DFT results

Calculations on B2CRh2Y [I4/mmm] with r2SCAN yield an E_form of -0.7 eV/atom.
Calculations on LiIrSSe [R3m] with MS-PBEl yield an E_form of -0.4 eV/atom.
With TM, we obtain for Ca4O13Sc6 [I-43m] an E_form of -3.1 eV/atom.
Calculations on BiNa3Nb2O9 [P-3m1] with MACE-MPA-0 (machine-learned potential) yield an E_form of -2.1 eV/atom.